DFT results

* the gas-phase ligand exchange NbBr5 + SiH3N(CH3)2 → Nb(N(CH3)2)Br4 + SiH3Br: ωB97X-D3(BJ) entropy of activation at 298 K and 1 bar (singlet pathway, from separated reactants) -209.1 J/(mol K), ZPE contribution to ΔH‡ relative to the separated reactants on the singlet surface 9.1 kJ mol⁻¹